Computed values

the HF₂⁻-mediated breaking of the Si–H bond of SiH₂(NH₂)–H in water (cluster model for H-rich nitride or polysilazane) (3 additional explicit water molecules, 1 M etchant, associative mechanism) was studied in PBE0-D3(BJ)/SMD//B3LYP-D4 (remark: this method missed its lab check), where its Gibbs free energy of intermediate 3 (bond cleaved, new group on the central atom) relative to the separated reactants at 25 °C equals 22.2 kJ/mol, its TS4 Gibbs energy ΔG referenced to the separate reactants at 25 °C (transfer of hydrogen) equals 32.4 kJ/mol and its Gibbs free energy change from the separated reactants to the product complex at 25 °C equals -70.9 kJ/mol.
Within B3LYP-D4/C-PCM, the aqueous oxidation of the Ge-Si bond of Ge(OH)F2-SiH3 (a cluster model of SiGe) by HO2⁻ (3 further explicit waters, etchant at 1 mol/L, multistep oxidation) (remark: this method missed its lab check; ωB97M-V's barriers for Ge and SiGe are far above those from measured etch rates) is found to have a free energy rise between the two structures that determine the ωB97M-V barrier (25 °C) of 66.2 kJ/mol.
Within r²SCAN, interstitial S (Sᵢ) diffusion in hexagonal TaN (No. 187) (kick-out configuration with S in place of N at the energy minimum, taken at the highest saddle for 3D migration, with 3 Ta and 6 N around S) is found to have a lower local-mode energy ħω_⊥ of sulfur transverse to the path (frozen host) of 89 meV and a higher vibrational energy ħω of S perpendicular to the migration path (host atoms fixed) of 89 meV.
N/Pt(100) (single adatom) was studied in transition-state theory on RPBE with r2SCAN+rVV10's prefactor (remark: the same calculation in r2SCAN+rVV10 missed its lab check on barriers), where its adatom hop rate per path along the easy diffusion direction at 25 °C equals 2.6e+08 s⁻¹, its adatom hop rate per path along the easy diffusion direction at 100 °C equals 2.1e+09 s⁻¹, its adatom hop rate per path along the easy diffusion direction at 250 °C equals 2.3e+10 s⁻¹ and its adatom hop rate per path along the easy diffusion direction at 400 °C equals 8.8e+10 s⁻¹.
An O atom (bonded to 2 Ga and 1 Zn; 2.82 Å from the defect) at an O vacancy holding one H (charge +1; as H on metal; the missing O was bonded to 2 Ga and 1 Zn; nearest metals Zn at 1.9 Å, Ga at 2.0 Å, Ga at 2.5 Å, Ga at 3.1 Å and Ga at 3.2 Å) in gallium zinc oxide (amorphous, 2 Ga per 1 Zn) was studied in HSE06 on r2SCAN geometries (remark: such values missed their lab check; a learned potential made the glass), where its ¹⁷O C_Q equals 5.80 MHz.
One impact of a neutral 5 eV O atom on monolayer of WSe2 (incident along the normal, on a line that passes 0.51 Å from Se at the top and 1.48 Å from W 1.7 Å below the top, slab at 0 K, at the moment of the greatest force on the projectile) was studied in r²SCAN (remark: not checked against measurements; one trajectory, not a mean), where its system potential energy measured from that of the unperturbed target and the free projectile equals 3.64 eV.
Within rev-vdW-DF2, CoCl₂ adsorbed on the N(CH₃)₂-precovered Si-terminated CoSi₂(111) surface (3.6 N(CH₃)₂/nm²) (periodic surface cell of 1.12 square nanometres) is found to have a shortest interfacial Co–Si bond, adsorbate Co to surface Si of 2.28 Å, a shortest cobalt-cobalt bond from adsorbate to surface of 2.62 Å, a shortest interfacial Cl–Si bond, adsorbate Cl to surface Si of 2.33 Å and a longest intra-adsorbate Co-Cl bond length of 2.31 Å.
F/Ir(211) (stepped surface) (fluorine overlayer of 9.6 atoms/nm² (7 per cell), most loosely bound atom at its most stable binding site, others left adsorbed) was studied in rev-vdW-DF2, where its F height above the topmost atoms of the clean surface equals 1.17 Å, its nearest-neighbor F–Ir distance equals 1.94 Å, its distance between F and its nearest F neighbour in the adsorbed layer equals 2.84 Å and its atoms-in-molecules (AIM) charge of fluorine equals -0.49 e.
the metathesis reaction SnH₃(CH₃) + SiH₄ → SnH₄ + SiH₃CH₃ in the gas phase was studied in PW6B95-D3(BJ)//ωB97X-D3(BJ) (remark: not checked against measurements), where its 298 K activation enthalpy for the singlet channel measured from the separated-reactant asymptote equals 259.5 kJ/mol.
Within transition-state theory with Eckart tunneling on r2SCAN-D4//ωB97X-D3(BJ), the protolytic cleavage of a ligand from RuF₅ by HN(CH₃)₂ yielding Ru(N(CH₃)₂)F₄ and HF in the gas phase (remark: the same calculation in ωB97M-V missed its lab check on rates; in ωB97M-V at 300 °C it's limited by collisions, so only an upper bound; needs a change of spin, so may be far slower; overstated, as the saddle lies below the reactants) is found to have a base-10 logarithm of the bimolecular rate constant in cm³/(molecule·s) at 100 °C for the quartet pathway in the high-pressure limit of -9.4, a base-10 logarithm of the bimolecular rate constant in cm³/(molecule·s) at 200 °C for the quartet pathway in the high-pressure limit of -9.4, a base-10 logarithm of the bimolecular rate constant in cm³/(molecule·s) at 300 °C for the quartet pathway in the high-pressure limit of -9.3 and a base-10 logarithm of the bimolecular rate constant in cm³/(molecule·s) at 400 °C for the quartet pathway in the high-pressure limit of -9.3.
Within transition-state theory on HSE06-D3(BJ)//r2SCAN+rVV10 with a CCSD(T) cluster correction, the reaction O-BF2* + H2O → O-BF(OH)* + HF (co-reactant's ligand exchange; following O-H* + BF3 → O-BF2* + HF; the grafted B is bonded to one O of the surface) on low-cristobalite SiO₂(101) carrying 4.9 single (Q³) SiOH groups per 100 Å² (computational cell spanning 1.63 nm^2) (remark: r2SCAN+rVV10 missed its lab check on barriers; the products lie above the transition state) is found to have a log10 of the reaction rate per free site (s⁻¹) from the gas phase at 1 Torr and 100 °C of 0.0, a log10 of the reaction rate per free site (s⁻¹) from the gas phase at 1 Torr and 200 °C of 0.1, a log10 of the reaction rate per free site (s⁻¹) from the gas phase at 1 Torr and 300 °C of 0.1, a log10 of the reaction rate per free site (s⁻¹) from the gas phase at 1 Torr and 400 °C of 0.2, a decadic logarithm of the unimolecular rate constant (s⁻¹) for reaction of the adsorbed complex at 100 °C of 1.7 and a decadic logarithm of the unimolecular rate constant (s⁻¹) for reaction of the adsorbed complex at 200 °C of 4.0.
Cl diffusion into the Ti(0001) surface (θ_Cl = 1.9 atoms/nm², lowest surface minimum → lowest subsurface minimum ≤ 2.15 Å deep) was studied in RPBE on rescaled rev-vdW-DF2 geometries (remark: not checked against measurements; magnetic, but relaxed without spin), where its ZPE-uncorrected overall barrier equals 3.53 eV.